Calculated properties

formula; space group; theory; result
Cs2Rb5O2Cl3; I4/mmm; r2SCAN+rVV10; "average Bader charge of Cs 0.80 e; average Bader charge of Rb 0.80 e; average Bader charge of O -1.50 e; average Bader charge of Cl -0.87 e"
Y4Cu2AgAl; R-3m; DFT (r2SCAN); "average Bader charge of Y 1.51 e; average Bader charge of Cu -1.40 e; average Bader charge of Ag -1.74 e; average Bader charge of Al -1.49 e"
LaAsSe; P2_1/m; r2SCAN+rVV10; "average Bader charge of La 1.75 e; average Bader charge of As -0.54 e; average Bader charge of Se -1.21 e"
InAlWO6; P-31c; DFT (r2SCAN); "average Bader charge of In 2.08 e; average Bader charge of Al 2.60 e; average Bader charge of W 3.17 e; average Bader charge of O -1.31 e"
Cd2TeS; P3m1; r2SCAN+rVV10; "average Bader charge of Cd 0.77 e; average Bader charge of Te -0.62 e; average Bader charge of S -0.93 e"
MgHfIr2; P4/mmm; DFT (r2SCAN); "average Bader charge of Mg 1.62 e; average Bader charge of Hf 1.83 e; average Bader charge of Ir -1.72 e"
C12H10CuN12; P-1; r2SCAN+rVV10; "average Bader charge of Cu 1.21 e; average Bader charge of C 1.06 e; average Bader charge of N -1.37 e; average Bader charge of H 0.26 e"
C26H39Cl2N2O4Sc; C2; r2SCAN+rVV10; "average Bader charge of N -1.28 e; average Bader charge of H 0.03 e; average Bader charge of Sc 2.04 e; average Bader charge of C 0.21 e; average Bader charge of O -1.13 e; average Bader charge of Cl -0.74 e"
Na3Tl3CaI8; R-3m; r2SCAN+rVV10; "average Bader charge of Na 0.87 e; average Bader charge of Tl 0.60 e; average Bader charge of Ca 1.53 e; average Bader charge of I -0.74 e"
Pd4Au3; C2/m; DFT (r2SCAN); "average Bader charge of Pd 0.04 e; average Bader charge of Au -0.06 e"
Hf4GeAs; P4/mcc; DFT (r2SCAN); "average Bader charge of Hf 0.79 e; average Bader charge of Ge -1.62 e; average Bader charge of As -1.54 e"
MnPaSeS2; P2_1/m; DFT (r2SCAN); "average Bader charge of Mn 1.24 e; average Bader charge of Pa 2.16 e; average Bader charge of Se -1.08 e; average Bader charge of S -1.16 e"